Crystal, Symmetry, Functional, Result
BaZn2Cl6, P2, hybrid DFT (HSE06), calculated least direct gap 5.86 eV
BaGa2Ge2, I4/mmm, PBEsol with the coupling to phonons, Sommerfeld coefficient γ 4.97 mJ/(mol K²)
orthorhombic Bi1 I1 S1, #59, a fit to the RPA's screening (on r2SCAN's bands), inverse range of the screening 1.11 Å⁻¹
orthorhombic Au1 Cs1 Se1, #63, DFT (r2SCAN), calculated Kane energy of the transition across the least direct gap 0.06 eV
hexagonal Be1 Ce1 Ni1, #189, DFT (r2SCAN), phonon-limited resistivity at 300 K along the best direction in r2SCAN 47.29 μΩ cm; ratio of the highest to the lowest resistivity by direction in r2SCAN 1.75; phonon-limited resistivity at 77 K by Ziman's formula in r2SCAN 12.76 μΩ cm; rise of the phonon-limited resistivity with temperature at 300 K in r2SCAN 0.35 % per K; Drude lifetime of the electrons at 300 K in r2SCAN 8.2 fs; plasma energy in r2SCAN 3.01 eV
tetragonal H2 Mo1 Ti2, #139, DFT (r2SCAN), density 6.09 g/cm³; energy above competing phases 65 meV/atom; cohesive energy 4.24 eV/atom; states at Fermi level 0.63 per eV per atom
rhombohedral Al1 Li1 S2, #166, DFT (r2SCAN), volume 15.9 Å³/atom
CsInO2, R-3m, DFT (r2SCAN), volume 17.0 Å³/atom
Ca2PbF6, Immm, hybrid DFT (HSE06), static dielectric constant 13.1
orthorhombic I1 In1 Te1, #59, r2SCAN+rVV10, magnetic moment 0.00 μB/atom
tetragonal As1 Au1 Ba1 Bi1 Li1, #129, DFT (r2SCAN), resistivity at 300 K of a square wire 8 nm wide in r2SCAN 54.8 μΩ cm
rhombohedral Cr3 In1 O6, #146, r2SCAN+U+rVV10, volume 10.3 Å³/atom